compound & space group & case & method & mean outward NN displacement Δr around the defect [Å] & largest displacement of a host atom [Å] \\
\hline
MgNi9Ge2 & P4/mmm & neutral Ni vacancy (site 1 of 4), 48-atom cell & DFT-r2SCAN & -0.012 & 0.174 \\
AsGa$_{2}$In$_{2}$N$_{3}$ & No. 160 & neutral N vacancy defect (next to 1 Ga and 3 In), 32 atoms/cell & DFT-r2SCAN & -0.067 & 0.099 \\
AgLa$_{2}$Mg$_{4}$Rh & No. 38 & neutral Mg vacancy defect (next to 2 Ag, 5 La, 4 Mg and 1 Rh), 32 atoms/cell & DFT-r2SCAN & 0.000 & 0.143 \\
CoCuRu$_{2}$ & No. 187 & neutral Co antisite on the Cu site, 36 atoms/cell & DFT-PBEsol & -0.015 & 0.038 \\